Computed values

formula	space group	functional	calculated G0W0+SOC direct band gap [eV]	calculated difference between the direct and fundamental band gaps (G0W0+SOC) [eV]
calcium niobium oxide CaNb₂O₄	Pbcm, No. 57	G₀W₀@r2SCAN (with r2SCAN's spin-orbit coupling added)	2.35	0.26